{"formula": "hydrogen substituting for a single rhodium atom 0.5 Å beneath the silicon-terminated (011) surface of RhSi in the MnP structure", "case": "b < a < c, H at a side of the vacated site, vacancy formation included", "xc": "RPBE on rescaled rev-vdW-DF2 geometries", "remark": "the same calculation in rev-vdW-DF2 missed its lab check on pure metals; metastable, as the impurity lies lower away from the site", "H-for-Rh substitution energy vs. ½ H₂(g) and bulk Rh [eV]": 2.14, "E_seg (vs. equivalent site 3.3 Å deep, negative when this site is preferred) [eV]": -0.70}
{"formula": "Al-terminated Al₃Ta(110) with one Ta atom 1.3 Å below the surface replaced by Rh", "xc": "rev-vdW-DF2", "remark": "this method missed its lab check on pure metals", "Rh-for-Ta substitution energy vs. solid rhodium and tantalum [eV]": -0.28, "E_seg (vs. equivalent site 4.0 Å deep, negative when this site is preferred) [eV]": 0.13}
{"formula": "Al-terminated θ-CuAl₂(001) surface with one Al atom at 4.7 Å depth replaced by Sc", "xc": "RPBE on rescaled rev-vdW-DF2 geometries", "remark": "the same calculation in rev-vdW-DF2 missed its lab check on pure metals", "Sc-for-Al substitution energy vs. solid scandium and aluminum [eV]": -0.72}
{"formula": "Mg in place of one Si atom in the top plane of the Ni/Si-terminated NiSi(010) surface", "case": "axes b < a < c", "xc": "rev-vdW-DF2", "remark": "this method missed its lab check on pure metals", "Mg-for-Si substitution energy vs. solid magnesium and silicon [eV]": -0.34, "E_seg (vs. equivalent site 5.0 Å deep, negative when this site is preferred) [eV]": -1.09}
{"formula": "Br substituting for one Si atom 5.1 Å below the Si-terminated (021) surface of TiSi₂ in the C49 structure", "case": "lattice constants in the order a < c < b", "xc": "r2SCAN+rVV10 on rescaled rev-vdW-DF2 geometries", "remark": "the same calculation in rev-vdW-DF2 missed its lab check on pure metals; the real surface would probably be partly covered by its own adatoms", "E_f(Br_Si) vs. HBr(g) − 0.5 H₂(g) and solid Si [eV]": 2.93}
{"formula": "Ni in place of one Sc atom in the top plane of the Sc-terminated ScSi(010) surface", "case": "axes c < a < b", "xc": "BEEF-vdW on rescaled rev-vdW-DF2 geometries", "remark": "the same calculation in rev-vdW-DF2 missed its lab check on pure metals", "substitution energy relative to bulk Sc and ferromagnetic bulk Ni [eV]": 1.32, "E_seg (vs. equivalent site 4.8 Å deep, negative when this site is preferred) [eV]": -0.87}
{"formula": "H in place of one Mo atom 0.6 Å below the Si-terminated Mo3Si(110) surface", "case": "H sits at the side of the vacancy, whose formation is included", "xc": "r2SCAN+rVV10 on rescaled rev-vdW-DF2 geometries", "remark": "the same calculation in rev-vdW-DF2 missed its lab check on pure metals", "H-for-Mo substitution energy vs. ½ H₂(g) and bulk Mo [eV]": 1.71, "E_seg (vs. equivalent site 4.1 Å deep, negative when this site is preferred) [eV]": -0.53}
{"formula": "Zr in place of one Mo atom 4.0 Å below the stepped Mo(321) surface", "xc": "r2SCAN+rVV10 on rescaled rev-vdW-DF2 geometries", "remark": "the same calculation in rev-vdW-DF2 missed its lab check on pure metals", "Zr-for-Mo substitution energy vs. solid zirconium and molybdenum [eV]": -0.16}
{"formula": "TiN(100) surface with one Ti atom 4.2 Å below it replaced by In", "xc": "rev-vdW-DF2", "remark": "this method missed its lab check on pure metals", "In-on-Ti defect formation energy E_f (chemical potentials: gas-phase InH₃ − 3/2 H₂ for In, elemental solid for Ti) [eV]": 4.18}
{"formula": "rhodium replacing one silicon atom in the outermost layer of the (210) surface of TiSi terminated by silicon and titanium", "case": "b < c < a setting", "xc": "rev-vdW-DF2", "remark": "this method missed its lab check on pure metals", "Rh-for-Si substitution energy vs. solid rhodium and silicon [eV]": 1.06, "E_seg (vs. equivalent site 5.0 Å deep, negative when this site is preferred) [eV]": 0.10}
{"formula": "H_Ni in δ-Ni₂Si(100) (Ni-terminated, 3.8 Å below the surface)", "case": "b < a < c, H at a side of the vacated site, vacancy formation included", "xc": "rev-vdW-DF2", "remark": "this method missed its lab check on pure metals; the clean slab may be magnetic", "ΔE_sub for H replacing Ni, gas-phase ½ H₂ and ferromagnetic solid Ni references [eV]": 1.76}
{"formula": "Ru(101̄1) with one Ru atom 2.3 Å below the surface replaced by Cu", "xc": "BEEF-vdW on rescaled rev-vdW-DF2 geometries", "remark": "the same calculation in rev-vdW-DF2 missed its lab check on pure metals", "Cu-for-Ru substitution energy vs. solid copper and ruthenium [eV]": 1.06, "E_seg (vs. equivalent site 4.4 Å deep, negative when this site is preferred) [eV]": 0.21}
{"formula": "Na_Mo in a-Mo₂C", "case": "sample mean, one value per site", "xc": "RPBE on r2SCAN geometries", "remark": "not checked against measurements; a learned potential made the glass", "substitution energy relative to bulk Na and bulk Mo [eV]": 2.56}
{"formula": "Pt on Zr's site in amorphous Ru50Zr50", "case": "mean over sites", "xc": "PBEsol on r2SCAN geometries", "remark": "not checked against measurements; a learned potential made the glass; only 1 site gave a value", "substitution energy relative to bulk Pt and bulk Zr [eV]": 0.55}
{"formula": "Ga_Ta in a-Ru₃₇Ta₃₇N₂₆", "case": "sample mean, one value per site", "xc": "r2SCAN meta-GGA", "remark": "not checked against measurements; a learned potential made the glass; only 2 sites gave a value", "substitution energy relative to bulk Ga and bulk Ta [eV]": 1.58}
{"formula": "Si-terminated PtSi(011) with one Pt atom 4.0 Å below the surface replaced by Rh", "case": "indices refer to a cell with b < a < c", "xc": "BEEF-vdW on rescaled rev-vdW-DF2 geometries", "remark": "the same calculation in rev-vdW-DF2 missed its lab check on pure metals", "Rh-for-Pt substitution energy vs. solid rhodium and platinum [eV]": -0.56}
{"formula": "(100) face of rhodium with one palladium atom incorporated substitutionally in its first atomic layer", "xc": "rev-vdW-DF2", "remark": "this method missed its lab check on pure metals", "Pd-for-Rh substitution energy vs. solid palladium and rhodium [eV]": -0.29, "E_seg (vs. equivalent site 3.7 Å deep, negative when this site is preferred) [eV]": -0.56}
{"formula": "Ag_Ta in a-Ir₄₅Ta₅₅", "case": "sample mean, one value per site", "xc": "RPBE on r2SCAN geometries", "remark": "not checked against measurements; a learned potential made the glass; only 2 sites gave a value", "substitution energy relative to bulk Ag and bulk Ta [eV]": 1.67}
{"formula": "single Ir_Co substitutional defect in the first atomic layer of ferromagnetic Co(0001)", "xc": "BEEF-vdW on rescaled rev-vdW-DF2 geometries", "remark": "the same calculation in rev-vdW-DF2 missed its lab check on pure metals", "E_f(Ir_Co) vs. solid Ir and FM bulk Co [eV]": -0.07, "E_seg (vs. equivalent site 4.0 Å deep, negative when this site is preferred) [eV]": -0.20}
{"formula": "single Pd_Ir defect on a site 4.6 Å under the stepped (211) surface of Ir", "xc": "BEEF-vdW on rescaled rev-vdW-DF2 geometries", "remark": "the same calculation in rev-vdW-DF2 missed its lab check on pure metals", "Pd-for-Ir substitution energy vs. solid palladium and iridium [eV]": 0.51}
{"formula": "Ni_Si in the outermost plane of the mixed Mo/Si-terminated tetragonal MoSi₂(110) surface", "xc": "BEEF-vdW on rescaled rev-vdW-DF2 geometries", "remark": "the same calculation in rev-vdW-DF2 missed its lab check on pure metals", "substitution energy relative to bulk Si and ferromagnetic bulk Ni [eV]": 0.07, "E_seg (vs. equivalent site 4.5 Å deep, negative when this site is preferred) [eV]": -1.68}
{"formula": "single H_Ni substitutional defect in the first atomic layer of ferromagnetic Ni(111)", "case": "H at the vacancy edge, cost of creating the vacancy included", "xc": "r2SCAN+rVV10 on rescaled rev-vdW-DF2 geometries", "remark": "the same calculation in rev-vdW-DF2 missed its lab check on pure metals; metastable, as the impurity lies lower away from the site", "ΔE_sub for H replacing Ni, gas-phase ½ H₂ and ferromagnetic solid Ni references [eV]": 0.76, "E_seg (vs. equivalent site 4.0 Å deep, negative when this site is preferred) [eV]": -0.73}
{"formula": "Zr in place of one Ti atom 1.1 Å below the Si/Ti-terminated Ti5Si3(0001) surface", "xc": "rev-vdW-DF2", "remark": "this method missed its lab check on pure metals", "Zr-for-Ti substitution energy vs. solid zirconium and titanium [eV]": 0.28, "E_seg (vs. equivalent site 3.8 Å deep, negative when this site is preferred) [eV]": -0.41}
{"formula": "Sb on Ru's site in amorphous Ru50Ti50", "case": "mean over sites", "xc": "r2SCAN meta-GGA", "remark": "not checked against measurements; a learned potential made the glass", "substitution energy relative to bulk Sb and bulk Ru [eV]": 0.13}
{"formula": "Si-terminated ZrSi₂(021) with one Zr atom 1.1 Å below the surface replaced by As", "case": "cell axes ordered c < a < b, As displaced from the lattice site after relaxation", "xc": "RPBE on rescaled rev-vdW-DF2 geometries", "remark": "the same calculation in rev-vdW-DF2 missed its lab check on pure metals; metastable, as a structure with a displaced host atom lies lower", "As-on-Zr defect formation energy E_f (chemical potentials: gas-phase AsH₃ − 3/2 H₂ for As, elemental solid for Zr) [eV]": 2.94}
{"formula": "Ni in place of one Al atom 2.9 Å below the Al-terminated NiAl(100) surface", "xc": "r2SCAN+rVV10 on rescaled rev-vdW-DF2 geometries", "remark": "the same calculation in rev-vdW-DF2 missed its lab check on pure metals; the clean slab may be magnetic", "substitution energy relative to bulk Al and ferromagnetic bulk Ni [eV]": 0.98}
{"formula": "substitutional Pd at the Rh site 0.2 Å below the Al/Rh-terminated RhAl(110) surface", "xc": "rev-vdW-DF2", "remark": "this method missed its lab check on pure metals", "Pd-for-Rh substitution energy vs. solid palladium and rhodium [eV]": -0.11, "E_seg (vs. equivalent site 4.3 Å deep, negative when this site is preferred) [eV]": -0.66}
{"formula": "Pd(111) with one Pd atom 2.3 Å below the surface replaced by Rh", "xc": "BEEF-vdW on rescaled rev-vdW-DF2 geometries", "remark": "the same calculation in rev-vdW-DF2 missed its lab check on pure metals", "Rh-for-Pd substitution energy vs. solid rhodium and palladium [eV]": 0.30, "E_seg (vs. equivalent site 4.5 Å deep, negative when this site is preferred) [eV]": 0.01}
{"formula": "La_Ti in a-Ti₃₈B₂₅N₃₇", "case": "sample mean, one value per site", "xc": "RPBE on r2SCAN geometries", "remark": "not checked against measurements; a learned potential made the glass", "substitution energy relative to bulk La and bulk Ti [eV]": 1.97}
{"formula": "Li_W in a-Ta₄₀W₃₅Si₂₅", "case": "sample mean, one value per site", "xc": "r2SCAN meta-GGA", "remark": "not checked against measurements; a learned potential made the glass; only 2 sites gave a value", "substitution energy relative to bulk Li and bulk W [eV]": 0.48}
{"formula": "Au on Ti's site in amorphous Ti47N33O20", "case": "mean over sites", "xc": "r2SCAN meta-GGA", "remark": "not checked against measurements; a learned potential made the glass", "substitution energy relative to bulk Au and bulk Ti [eV]": 4.76}
{"formula": "Nb_Hf in a-Hf₄₁Si₁₁N₄₈", "case": "sample mean, one value per site", "xc": "PBEsol on r2SCAN geometries", "remark": "not checked against measurements; a learned potential made the glass", "substitution energy relative to bulk Nb and bulk Hf [eV]": 1.33}